Simulation summary

Rb2 Se2 (P6̄2m) | r2SCAN+rVV10 | rubidium 4p occupation number per atom 6.0 | mean energy of the filled rubidium 4p states measured from the valence band edge -10.85 eV | selenium 4p occupation number per atom 4.8 | mean energy of the filled selenium 4p states measured from the valence band edge -1.65 eV
In2 Ni1 Sc2 Sn4 (Cmmm) | DFT-r2SCAN | indium 5p occupation number per atom 2.1 | band center ε_5p − EF of occupied In states -3.66 eV | tin 5s occupation number per atom 1.4 | band center ε_5s − EF of occupied Sn states -7.31 eV | tin 5p occupation number per atom 2.8 | band center ε_5p − EF of occupied Sn states -2.97 eV
Al1 Cr4 Ga1 (P4/mmm) | DFT-r2SCAN | aluminum 3p occupation number per atom 2.4 | band center ε_3p − EF of occupied Al states -3.79 eV
Ag3 F7 Mg1 (C2/m) | DFT-r2SCAN | silver 4d occupation number per atom 9.5 | mean energy of the filled silver 4d states measured from the valence band edge -2.06 eV | fluorine 2p occupation number per atom 5.7 | mean energy of the filled fluorine 2p states measured from the valence band edge -3.71 eV
Co1 Ge1 Ti1 (P6̄2m) | DFT-r2SCAN | germanium 4p occupation number per atom 3.1 | band center ε_4p − EF of occupied Ge states -4.15 eV
ZnFeGe2O6 (C2/c) | r2SCAN+U | zinc 3d occupation number per atom 9.9 | mean energy of the filled zinc 3d states measured from the valence band edge -6.01 eV | iron 3d occupation number per atom 6.2 | mean energy of the filled iron 3d states measured from the valence band edge -3.37 eV | germanium 4s occupation number per atom 0.5 | mean energy of the filled germanium 4s states measured from the valence band edge -9.53 eV
Rh2 Sb1 Sn1 (P2₁/m) | DFT-r2SCAN | rhodium 4d occupation number per atom 8.5 | band center ε_4d − EF of occupied Rh states -2.65 eV | tin 5s occupation number per atom 1.4 | band center ε_5s − EF of occupied Sn states -7.73 eV | tin 5p occupation number per atom 2.5 | band center ε_5p − EF of occupied Sn states -3.36 eV
O6 Pu1 U2 (Immm) | r2SCAN+U | plutonium 5f occupation number per atom 4.8 | mean energy of the filled plutonium 5f states measured from the valence band edge -2.53 eV | oxygen 2p occupation number per atom 4.7 | mean energy of the filled oxygen 2p states measured from the valence band edge -4.16 eV
Bi1 Pd8 Sn2 (C2/m) | DFT-r2SCAN | palladium 4d occupation number per atom 9.4 | band center ε_4d − EF of occupied Pd states -2.81 eV | tin 5s occupation number per atom 1.3 | band center ε_5s − EF of occupied Sn states -8.16 eV | tin 5p occupation number per atom 2.5 | band center ε_5p − EF of occupied Sn states -3.99 eV
V2O3(OH)3 (P-1) | r2SCAN+U | vanadium 3d occupation number per atom 2.9 | mean energy of the filled vanadium 3d states measured from the valence band edge -4.56 eV | oxygen 2p occupation number per atom 4.8 | mean energy of the filled oxygen 2p states measured from the valence band edge -4.31 eV | hydrogen 1s occupation number per atom 0.3 | mean energy of the filled hydrogen 1s states measured from the valence band edge -7.64 eV
Bi5 Fe4 Mn1 O15 (P1) | r2SCAN+U | bismuth 6s occupation number per atom 1.8 | mean energy of the filled bismuth 6s states measured from the valence band edge -8.82 eV | bismuth 6p occupation number per atom 1.3 | mean energy of the filled bismuth 6p states measured from the valence band edge -4.06 eV | manganese 3d occupation number per atom 4.9 | mean energy of the filled manganese 3d states measured from the valence band edge -3.55 eV
Al3 Cr1 Na4 O28 P8 (P1) | r2SCAN+U | oxygen 2p occupation number per atom 5.1 | mean energy of the filled oxygen 2p states measured from the valence band edge -3.60 eV
Sn4AsSe6 (Cc) | r2SCAN+rVV10 | tin 5s occupation number per atom 1.8 | band center ε_5s − EF of occupied Sn states -6.04 eV | tin 5p occupation number per atom 1.8 | arsenic 4s occupation number per atom 1.7 | band center ε_4s − EF of occupied As states -11.40 eV | arsenic 4p occupation number per atom 3.0
Cl8 Mg1 Na3 Tl3 (R3̄m) | r2SCAN+rVV10 | thallium 6s occupation number per atom 1.9 | mean energy of the filled thallium 6s states measured from the valence band edge -3.22 eV | thallium 6p occupation number per atom 0.8 | chlorine 3p occupation number per atom 5.6 | mean energy of the filled chlorine 3p states measured from the valence band edge -1.92 eV
Ba2GaSn4 (P21/m) | DFT-r2SCAN | tin 5s occupation number per atom 1.5 | band center ε_5s − EF of occupied Sn states -7.08 eV | tin 5p occupation number per atom 3.0 | band center ε_5p − EF of occupied Sn states -2.29 eV
Ti8MnCu3 (P4/mmm) | DFT-r2SCAN | titanium 3d occupation number per atom 3.0 | band center ε_3d − EF of occupied Ti states -1.38 eV | manganese 3d occupation number per atom 5.6 | band center ε_3d − EF of occupied Mn states -2.58 eV | copper 3d occupation number per atom 9.7 | band center ε_3d − EF of occupied Cu states -3.54 eV